Simulation summary

tetragonal SnO2 (space group P42/mnm, No. 136) (rutile-type, pulled along [100] with all other stress components at zero) was studied in r2SCAN meta-GGA, where its distance between the Sn-O neighbours that the load stretches most (at 0% tensile strain) equals 2.060 Å, its distance between the Sn-O neighbours that the load stretches most (at 1% tensile strain) equals 2.065 Å, its distance between the Sn-O neighbours that the load stretches most (at 2.5% tensile strain) equals 2.072 Å, its distance between the Sn-O neighbours that the load stretches most (at 5% tensile strain) equals 2.086 Å, its distance between the Sn-O neighbours that the load stretches most (at 7.5% tensile strain) equals 2.105 Å and its distance between the Sn-O neighbours that the load stretches most (at 10% tensile strain) equals 2.126 Å.